Calculated properties

a-Si₃N₄ with 4.3 NH₂/nm² and 4.3 NH/nm², reaction CHO2* + H* → H2 + CO2* at a full inhibitor layer of HCOOH (bound by HCOOH + NH2* → CHO2* + NH3; 4.3 per nm²), 1.16 nm² surface unit cell; ωB97M-V//r2SCAN+rVV10 (remark: r2SCAN+rVV10 missed its lab check on layers' densities and losses; its edge-sharing tetrahedra may be unusually reactive; one patch of a glass that a learned potential made; the slab has a lower form); kinetic barrier: 3.90 eV; ΔE_rxn to the separated products: 2.10 eV
Cl at the Cu(111)/Al-terminated wurtzite AlN(0001) coincidence interface, interfacial solute density of one atom per 0.72 nm², 13:9 surface cells in coincidence at 13.9°, AlN side strained by -2.2% and -2.2%; r²SCAN (remark: not checked against measurements; an idealized interface, with no sites tried inside the AlN); lowest segregation energy, referenced to a substitutional site in bulk Cu (negative values favour segregation): -1.88 eV
PH₃(a) → PH₂(a) + H(a) on the Si-terminated (112) face of the tetragonal polymorph of MoSi₂; rev-vdW-DF2 (remark: not checked against measurements); ΔE_rxn (species adsorbed separately): -0.83 eV
gas-phase reaction cyclo[CH2CH2CH2CH2CH2CH2CH2CH2] → cyclo[CH2CH2CH2CH2CH2CH2CHCH] + H2; optB88-vdW//PBE0-D3(BJ) (remark: the same calculation in ωB97M-V missed its lab check on main-group barriers); transition-state enthalpy relative to reactants at 298 K, one step: 439.8 kJ/mol